Task: estimate the rev-vdW-DF2 result for the reaction CH3C(CH2)N* → CH3CN* + CH2* on Si-terminated CoSi2(111) precovered with 2.7 Co per nm² (1.12 nm² cell).
Answer: d(C–C) at the saddle point for the bond being cleaved 2.05 Å, magnitude of the imaginary vibrational wavenumber at the saddle point, slab kept rigid 261 cm^-1, net Bader charge of the adsorbate at the transition state -1.39 e and ΔZPE‡ (forward) -0.09 eV

Task: estimate the rev-vdW-DF2 result for the reaction CH2C* → CH2* + C* on Al-terminated D023-ZrAl3(110).
Answer: d(C–C) at the saddle point for the bond being cleaved 2.17 Å, magnitude of the imaginary vibrational wavenumber at the saddle point, slab kept rigid 463 cm^-1, net Bader charge of the adsorbate at the transition state -3.14 e and ΔZPE‡ (forward) -0.09 eV

Task: estimate the rev-vdW-DF2 result for the reaction CH2CCHC* → CH2C* + CHC* on Ir(111) precovered with 3.9 C per nm² (1.03 nm² cell) (remark: the layer rearranges into a higher form than its reference, and a lower one may exist; the search may have missed a lower arrangement of the layer).
Answer: d(C–C) at the saddle point for the bond being cleaved 2.16 Å, magnitude of the imaginary vibrational wavenumber at the saddle point, slab kept rigid 391 cm^-1, net Bader charge of the adsorbate at the transition state -0.57 e and ΔZPE‡ (forward) -0.12 eV

Task: estimate the rev-vdW-DF2 result for the reaction CHCCHCHCHC* → CCHCHCHC* + CH* on Pt(111).
Answer: d(C–C) at the saddle point for the bond being cleaved 1.91 Å, magnitude of the imaginary vibrational wavenumber at the saddle point, slab kept rigid 490 cm^-1, net Bader charge of the adsorbate at the transition state -0.37 e and ΔZPE‡ (forward) -0.09 eV